Formula  Symmetry  Case  Theory  Remark  Result
Ru(hfac)2(CO)2 adsorbed on Ru(0001) precovered with 23.9 B per nm²  -  1.59 nm² cell, hfac: hexafluoroacetylacetonate  RPBE//rev-vdW-DF2  the same calculation in rev-vdW-DF2 missed its lab check on clean surfaces; the search may have missed a lower arrangement of the layer; the clean surface was searched harder than the layer  change in adsorption energy from the clean surface (positive if weaker) -0.44 eV
Sn(NMe2)4 adsorbed on aminated monoclinic HfO2(001), with 3.8 bridging NH2 and 3.8 bridging OH per nm²  -  coverage 0.95 per nm², intact  r2SCAN+rVV10  the surface is metastable, as it has a lower form; at best metastable, as a reacted form is lower in r2SCAN+rVV10  deformation energy of the surface 0.60 eV; deformation energy of the adsorbate 1.70 eV; interaction energy of the deformed adsorbate and surface -3.59 eV; nonlocal dispersion term of the adsorption energy -1.13 eV
Si-Si bond-breaking attack of OH⁻(aq) on the SiH2(SiH3)-SiH3 cluster model of silicon  -  2 extra explicit H2O, [etchant] = 1 M, associative pathway  LC-ωPBE-D3(BJ)/SMD//B3LYP-D4  this method missed its lab check  Gibbs energy of the product complex relative to the separated reactants (25 °C) -62.8 kJ/mol
orthorhombic titanium disilicide (TiSi2)  Cmcm  I diffusing interstitially, ground state I on an Si site with that Si atom ejected, highest saddle for diffusion in the (010) plane, I coordinated by 2 Ti and 8 Si, host Si relaxed off lattice sites  r²SCAN  -  Bader charge of I -0.57 e; Bader volume of I 22.8 Å³
interstitial H in amorphous In-Mg oxide (In:Mg = 5:1)  -  mean over sites  HISS  a learned potential made the glass; leaves out levels buried in the valence band, so may be too shallow  filled Kohn-Sham level of H relative to the conduction band minimum (charge -1) -2.41 eV
amorphous ternary oxide containing indium and gallium in a mole ratio of 3 to 1  -  O atom (bonded to 3 In and 1 Ga; to 3 In without the defect; 2.47 Å from the defect) at an O vacancy with one H 2.6 Å away (charge -1; as H on metal; the missing O was bonded to 3 In; the metals nearest to the vacant site are In at 1.6 Å, In at 2.2 Å, In at 2.5 Å, In at 2.8 Å and Ga at 3.0 Å)  r²SCAN  such values missed their lab check; a learned potential made the glass; it may ionize in a larger cell; metals trap two of the electrons, and in HSE06 such forms are almost never as stable as charge +1  quadrupole coupling C_Q of ¹⁷O 2.43 MHz; field-gradient asymmetry η 0.75
amorphous phase of InGaZnO4  -  reaction Zn-O + H2 → Zn-H + H-O of one molecule with one Zn-O bond, attack on Zn in one ZnO5 unit, breaking a representative 2.06 Å bond to O with 2 Zn and 2 In neighbors at 84°, 115° and 138° to that bond  rev-vdW-DF2 on r2SCAN+rVV10 geometries  not checked against measurements; a learned potential made the glass; the search is unsure in glasses with a metal  energy of the molecule beside the bond before it reacts (relative to the free gas and the empty glass) 0.63 eV
the reaction Pt(CH3)2(CO)2* → Pt(CH2)(CH3)(CO)2* + H* on Si-terminated PtSi(011) (axes b < a < c) precovered with 3.8 N(CH3)2 per nm²  -  1.58 nm² cell  r2SCAN+rVV10//rev-vdW-DF2  the same calculation in rev-vdW-DF2 missed its lab check on clean surfaces' barriers  activation barrier from the adsorbed reactant 1.37 eV; energy of the transition state relative to the gas-phase reactant 0.17 eV; energy of the transition state less that on the clean surface, both relative to the gas 1.20 eV
alpha-gallium nitride  -  N vacancy next to a Mg atom occupying a Ga lattice site (V_N–Mg_Ga), M_tot = 0 μ_B at q = +2, M_tot = 1 μ_B at q = +1  r²SCAN  one charge is never the lowest (negative U); such barriers missed their lab check, and real ones can be far lower  Marcus capture barrier (electron capture at charge +2) 0.52 eV; classical capture barrier from the configuration-coordinate curves (hole capture at charge +1) 0.11 eV; Marcus capture barrier (hole capture at charge +1) 0.11 eV
(101) surface of α-cristobalite SiO2 with a single-silanol density of 4.9 nm⁻²  -  C atom (in C4H11GaN2; bonded to 3 H and N; one of 3 alike) of the adsorbed product of the step O-Ga(NMe2)2* + H → O-Ga(NMe2)(NMeCH2)* + H2 (earlier: Ga(NMe2)3 monomer binds at O-H and loses NMe2 as HNMe2), coverage = 0.61/nm2  PBEsol ΔSCF on r2SCAN+rVV10 geometries  not checked against measurements; the product may have lower forms  core-level C 1s binding-energy shift (relative to C bonded to 3 H and N in gaseous Ga(NMe2)3) 0.43 eV
RuCp2 + clean RuAl(110) adsorption system  -  coverage 1.00 × 10¹⁴ cm⁻², molecular state  r2SCAN+rVV10  partly dissociated, with a bond stretched by over 18%; at best metastable, as a reacted form is lower in r2SCAN+rVV10  deformation energy of the surface 0.49 eV; deformation energy of the adsorbate 6.57 eV; interaction energy of the deformed adsorbate and surface -8.91 eV; nonlocal dispersion term of the adsorption energy -0.99 eV
gas-phase dissociation Cu(acac)(NMe3)⁺ → Cu(NMe3) + acac⁺ (rearranged)  -  acac: acetylacetonato  ωB97M-V//ωB97X-D3(BJ)  not checked against measurements; the double hybrid and the other functionals disagree  dissociation energy at 0 K 6.02 eV
double-layer WSSe with AbA BcB stacking order and S-terminated outer surfaces (planes S, W, Se, Se, W, S)  -  biaxial strain ε = -2%, site order: bottom to top, uppercase = anion  LDA  not checked against measurements  valence band maximum relative to the vacuum above -5.970 eV; conduction band minimum relative to the vacuum above -4.539 eV
SnS-structured monolayer SiS  -  polar initial guess, then relaxed  PBEsol with spin-orbit coupling  not checked against measurements; another form is lower than the polar one  valence band maximum relative to the vacuum above (at Γ) -5.309 eV; conduction band minimum relative to the vacuum above (at 0.80 of the way from Γ to Y) -4.143 eV
clean Mo(110)  -  band of the antisymmetric deformation of CH3 bonded to three Mo (the higher in wavenumber of 2 such; one mode per cell) at the reacting site after the step GaMe3 → GaMe2* + Me*, cell covering 1.1 square nanometres  r2SCAN+rVV10  such values missed their lab check in r2SCAN+rVV10; the product may have lower forms  harmonic wavenumber 1349 cm-1; harmonic wavenumber with D in place of H 976 cm-1
the aqueous cleavage of the Si-N bond of SiF3-NHSi(OH)3 (a cluster model of silicon nitride) by water  -  3 further explicit waters, in pure water, associative path  PBE0-D3(BJ)/SMD//B3LYP-D4  this method missed its lab check; no saddle was found, so a constrained structure stands in for it  Gibbs energy of the fourth transition state relative to the separated reactants (Si-N breaks, 25 °C) -14.9 kJ/mol
tetragonal InAlP2  P-4m2  Ge atom occupying a P lattice site (Ge_P)  G0W0@r2SCAN + r2SCAN relaxation energies  not converged with the cell's size; not checked against measurements  transition level above valence band (+1/0) 0.36 eV; transition level above valence band (0/-1) 0.79 eV
TS3 of aqueous In-O bond cleavage in InF2(H2O)-OIn(OH)2(H2O) (an In2O3 cluster model) by H2O2 with its O-O bond intact  -  3 further explicit waters, etchant at 1 mol/L, a path on which the metal first binds the new group; at this point: In-O breaks  ωB97M-V/SMD//B3LYP-D4  a structure keeps a stray imaginary mode  In-O Wiberg bond order (bond to the leaving group) 0.06; intrinsic atomic orbital charge on the central In 1.63 e; intrinsic atomic orbital charge on the leaving O -0.90 e
interstitial O near the interface of HfSiO4 on Si(001)  -  0.5 Å into the Si from interface 2, the lower (001) face of Si against HfSiO4, bonded to 3 Si at charge +2, bonded to 2 Si at charge -2  HSE  one site in one model; one charge is only metastable; its rebonding leaves an atom further out short of a bond; this method missed its lab check; includes rebonding  mass-weighted displacement ΔQ between the charge states (0/-1) 11.3 amu^½ Å
amorphous In-Ga oxide (In:Ga = 2:1)  -  O atom (bonded to 4 In; 3.80 Å from the defect) at interstitial H (charge -1; as a hydroxyl; nearest metals Ga at 2.3 Å, In at 2.4 Å, In at 2.5 Å, In at 2.7 Å and In at 2.8 Å)  LAK on r2SCAN geometries  such values missed their lab check; a learned potential made the glass; it may ionize in a larger cell; metals trap two of the electrons, and in HSE06 such forms are almost never as stable as charge +1  quadrupole coupling C_Q of ¹⁷O -1.19 MHz
(0001) surface of β-Si3N4 bearing 6.0 NH2 and 6.0 NH per square nanometer  -  band of the bend of NH bonded to two Si (the highest in wavenumber of 3 such; one mode per cell) at the reacting site before the step N-HfCl3* + NH3 → N-HfCl2(NH2)* + HCl (earlier: HfCl4 binds at N-H and loses Cl as HCl), cell covering 1.5 square nanometres  r2SCAN+rVV10  such values missed their lab check in r2SCAN+rVV10  harmonic wavenumber 1213 cm-1; harmonic wavenumber with D in place of H 1003 cm-1
Si dangling bond (backed by three N) with the Si replaced by B, near the interface of Si3N4 on the polar faces of Al0.25Ga0.75N  -  Al0.25Ga0.75N(000-1)/a-Si3N4, N face, interface 2, distance 1.0 Å into a-Si3N4  HSE  one site in one model; shallow levels aren't counted  stable charge across the gap of Al0.25Ga0.75N 0.00 e
Nb at the fcc Cu Σ5 (310)[001] symmetric tilt GB  -  Γ = 1/0.81 atoms/nm²  GGA-PBEsol  only its sign in r2SCAN was checked against measurements  Rice-Wang change in the work of separation per solute atom (negative if embrittling) (solute left where the cleavage finds it) 1.72 eV
amorphous Sc2O3 with one added Ir atom  -  in the +3 charge state, mean over the most stable site of each cell  r²SCAN  a learned potential made the glass  Bader charge of Ir 1.23 e; net spin moment 1 μB
tetragonal PbTiO3(001) thin film (space group P4mm) with platinum (001) top and bottom electrodes shorted together  -  17 cation layers with PbO termination, fcc Pt coherently strained to the film in-plane, ideal abrupt interfaces, single domain, full Ba substitution of the outermost cation plane at the top interface, polarization directed away from the bottom interface  PBEsol on r2SCAN+rVV10 geometries  not checked against measurements; carriers spilled into the film in r2SCAN+rVV10, so barriers and fields reflect a pinned band edge, not the interface  shift of the top interface's electron barrier from the stoichiometric interface's -0.86 eV
γ-InSe (R3m) with Br on 6.25% of the Se sites (1.1×10²¹ cm⁻³)  -  bulk layered crystal, periodic array of neutral dopants, site beside 3 In (in its layer's upper half, along z), at the undoped r2SCAN+rVV10 lattice, site symmetry 3m, no spin-orbit coupling  LAK on r2SCAN+rVV10 geometries  not checked against measurements; another form is close in energy, and other methods may prefer it; its carriers are neither clearly free nor bound  magnetic moment per dopant 0.99 μB; magnetic moment on Br 0.05 μB; magnetic moment on Br's neighbors 0.18 μB
C-type yttrium oxide  -  Ca atom occupying an Y lattice site next to an Al atom occupying an Y lattice site (Ca_Y–Al_Y), charge 0, spin 1/2, on the Y site with 6 O at a mean 2.28 Å and the Y site with 6 O at a mean 2.28 Å, about C1 symmetry, nucleus: O with 4 Y at 2.23 to 2.35 Å, 2.81 Å from the atom with the most spin  HSE  a lower, rearranged state exists  principal ¹⁷O hyperfine value (smallest in size) -2.36 MHz; principal ¹⁷O hyperfine value (middle in size) -2.50 MHz; principal ¹⁷O hyperfine value (largest in size) -26.1 MHz; core-polarization part of the isotropic ¹⁷O hyperfine coupling 6.55 MHz
zinc-blende GaAs  F-43m  As on Ga's site next to C on As's site, charge +1, C3v symmetry  HSE06 at r2SCAN's lattice  -  bond length C-As (at the defect, 64-site cell, one k-point) 2.020 Å
cubic barium zirconate (BaZrO3)  Pm-3m  cubic perovskite phase, loaded in tension along [111] under uniaxial-stress conditions  GGA-PBEsol  past the first instability in r2SCAN  true tensile stress (at 37.5% tensile strain) 49.4 GPa; true tensile stress (at 40% tensile strain) 50.8 GPa; true tensile stress (at 42.5% tensile strain) 51.9 GPa; true tensile stress (at 45% tensile strain) 52.6 GPa; true tensile stress (at 47.5% tensile strain) 53.3 GPa; true tensile stress (at 50% tensile strain) 53.3 GPa
HfZrO4  Pc  La on Zr's site, net spin 3 μB at charge +2 and 2 μB at charge +1  r²SCAN  the same atoms are lower as another defect; the spin is unsure; one charge would lose its carrier to a band; such energies were too low in their lab check  vertical emission energy if radiative (electron capture at charge +2) 3.75 eV
the transition state of the gas-phase ligand exchange ReF6 + AlH3 → ReHF5 + AlH2F  -  doublet path, step 2 of 2  ωB97X-D3(BJ)  -  Al-F distance (bond that the reaction forms) 1.73 Å; Al-F Mayer bond order (bond that the reaction forms) 0.78
hexagonal rhenium (Re)  P63/mmc  Li diffusion via vacancies, Re-site substitutional–vacancy pair, vacancy also on the Re site  r²SCAN  not checked against measurements  migration barrier (in all three dimensions) 1.70 eV; top of the highest hop in which the guest moves (above the lowest guest-vacancy pair) 0.90 eV; solute-vacancy binding energy (positive if they attract) 0.17 eV